Computed values

- orthorhombic ordered AlGe0.5Si0.5SbO6 (Cmm2): r²SCAN+rVV10, averaged at 300 K mean hole mass 1.50 mₑ